According to PBE+D3, AgInSTe (I212121) (-2.25% uniaxial strain along [010]) has an energy relative to the unstrained cell of 1.134 meV/atom and a uniaxial stress, positive in tension of -0.538 GPa. According to SevenNet-l3i5 (machine-learned potential), CsPbI3 (I4/mcm) (+1.2% uniaxial strain along [100]) has an energy relative to the unstrained cell of 0.182 meV/atom and a uniaxial stress, positive in tension of 0.098 GPa. According to SCAN, Cs2PtC2 (No. 164) (uniaxial strain ∥ [0001]: +4.5%, transverse dimensions constant) has an energy relative to the unstrained cell of 40.61 meV/atom and a uniaxial stress, positive in tension of 9.547 GPa. According to PET-OMat-S (machine-learned potential), In4SbP3 (No. 215) (biaxially strained by +0.8% in the (001) plane) has an energy relative to the unstrained cell of 0.835 meV/atom and a mean in-plane stress, positive in tension of 0.575 GPa. At the DFT (PBEsol) level, HfZrO4 (P-4m2) (-0.8% biaxial strain in the (110) plane) shows an energy relative to the unstrained cell of 2.211 meV/atom and a mean in-plane stress, positive in tension of -3.663 GPa. At the MACE-MPA-0 (machine-learned potential) level, InAl5N5Sb (No. 156) (biaxially strained by -1% in the (0001) plane) shows an energy relative to the unstrained cell of 1.990 meV/atom and a mean in-plane stress, positive in tension of -2.401 GPa. At the PET-MAD-S 1.6 (machine-learned potential) level, Ta2Nb2WC5 (No. 166) (biaxially strained by +1% in the (0001) plane) shows an energy relative to the unstrained cell of 2.509 meV/atom and a mean in-plane stress, positive in tension of 3.596 GPa. According to DFT (PBEsol), beryllium (No. 194) ((0001) plane strained biaxially by +1.6%, remaining dimensions unchanged) (remark: doubtful) has an energy relative to the unstrained cell of 4.185 meV/atom. At the DFT (PBEsol) level, HfTiZr2O8 (No. 2) (biaxially strained by +3% in the (001) plane) shows an energy relative to the unstrained cell of 21.17 meV/atom and a mean in-plane stress, positive in tension of 9.308 GPa. At the MACE-MPA-0 (machine-learned potential) level, pyrochlore scandium pyrogermanate (biaxially strained by +0.8% in the (111) plane) shows an energy relative to the unstrained cell of 1.357 meV/atom and a mean in-plane stress, positive in tension of 2.592 GPa. According to DFT (PBEsol), a two-dimensional structure of ZrPtS2Se2 (ε_biax = +0.8% in plane) has an energy relative to the unstrained cell of 1.093 meV/atom and a mean in-plane stress, positive in tension of 0.683 N/m. According to PET-OMat-S (machine-learned potential), ZnCdTe2 (No. 115) (biaxially strained by +2.4% in the (001) plane) has an energy relative to the unstrained cell of 4.994 meV/atom and a mean in-plane stress, positive in tension of 1.002 GPa. According to PBE+D3(BJ), PbSnP2 (R3m) (+3% biaxial strain in the (0001) plane) has an energy relative to the unstrained cell of 12.53 meV/atom and a mean in-plane stress, positive in tension of 2.146 GPa. According to DFT (PBEsol), baddeleyite-type titanium dioxide (biaxially strained by +1% in the (100) plane) has an energy relative to the unstrained cell of 2.286 meV/atom and a mean in-plane stress, positive in tension of 4.125 GPa. According to DFT (PBE), NiFe (R-3m) (+1.6% biaxial strain in the (0001) plane, other dimensions held) (remark: doubtful) has an energy relative to the unstrained cell of 6.626 meV/atom. At the DFT (PBE) level, CdZnSeTe (No. 156) (biaxially strained by +1% in the (0001) plane) shows an energy relative to the unstrained cell of 1.366 meV/atom and a mean in-plane stress, positive in tension of 0.713 GPa. According to SevenNet-l3i5 (machine-learned potential), BaSrCuO3 (No. 44) (biaxially strained by -2.25% in the (001) plane) has an energy relative to the unstrained cell of 8.258 meV/atom and a mean in-plane stress, positive in tension of -3.741 GPa. At the GFN1-xTB (tight binding) level, wurtzite GaAs (P63mc) (+1.5% uniaxial strain along [0001]) shows an energy relative to the unstrained cell of 1.787 meV/atom and a uniaxial stress, positive in tension of 1.561 GPa. At the SevenNet-l3i5 (machine-learned potential) level, ScInSi2O7 (No. 5) (biaxially strained by -2% in the (001) plane) shows an energy relative to the unstrained cell of 6.438 meV/atom and a mean in-plane stress, positive in tension of -4.307 GPa. At the DFT (r2SCAN) level, calcite-type SrCO3 (R-3c) (+3% uniaxial strain along [1-100]) shows an energy relative to the unstrained cell of 2.239 meV/atom and a uniaxial stress, positive in tension of 1.770 GPa. According to PET-OMat-S (machine-learned potential), Pt3Zn3Sn2 (No. 25) (-1.6% [100] uniaxial strain) has an energy relative to the unstrained cell of 0.870 meV/atom and a uniaxial stress, positive in tension of -0.821 GPa. According to PET-OMat-S (machine-learned potential), LiNbO3 (P21/c) (+2% uniaxial strain along [010]) has an energy relative to the unstrained cell of 1.685 meV/atom and a uniaxial stress, positive in tension of 2.114 GPa. According to RPBE, hafnium titanate (No. 30) (biaxially strained by -2.4% in the (001) plane) has an energy relative to the unstrained cell of 14.23 meV/atom and a mean in-plane stress, positive in tension of -7.775 GPa. According to DFT (PBEsol), MgZnGe2O6 (No. 146) (biaxially strained by +1.5% in the (0001) plane) has an energy relative to the unstrained cell of 5.413 meV/atom and a mean in-plane stress, positive in tension of 6.227 GPa.